Formula  Symmetry  System  experiment  Method  Result
ScNi4Si  Cmmm  (100) surface, no spin  -  r²SCAN  work function Φ 4.33 eV
B1 MgO  -  (100) slab  ionisation energy 6.7 eV (rock-salt, (100) face)  r²SCAN  ionization potential (IP) 5.44 eV